Calculated properties

rev-vdW-DF2 predicts that KO$_{10}$V$_{4}$ in Cmcm, no. 63 has a spin moment of V of 0.19 μB.
vdW-DF-cx predicts that Ru$_{2}$SiV in Fm$\bar{3}$m, no. 225 has a spin moment of V of 0.77 μB.
revTPSS predicts that calcite-type vanadium borate has a spin moment of V of 1.56 μB.
r2SCAN+D4 gives hexavanadium tridecaoxide in C2/m, no. 12 a spin moment of V of 0.74 μB and a spin moment of O of 0.14 μB.